Compound & Space group & Theory & Calculated band gap [eV] \\
\hline
orthorhombic K$_2$AsP$_2$ & Fmmm & HSE06 & 1.1 \\
SnAs2O6 & P-31m & HSE06 & 3.0 \\
monoclinic CdS$_2$C$_2$N$_2$ & C2/m & DD-r²SCANH with spin-orbit coupling & 5.6 \\
CsNa2As & Fm-3m & evGW0 & 1.9 \\